Calculated properties

compound & space group & system & theory & result \\
\hline
Pb3SiGe4 & P-43m & - & DFT (PBEsol) & calculated band gap 0.0 eV \\
Ru3Sb & Pm-3m & (111) surface, 9.0 Å film & DFT (PBE) & work function 4.4 eV \\
tantalum carbide & - & (001) surface slab, about 11 Å thick, with Nb for the outermost Ta & PBE+SOC & calculated band gap 0.0 eV \\
Au4In4Sn3Sb & Pm & - & MACE-MPA-0 (machine-learned potential) & energy of formation -0.2 eV per atom \\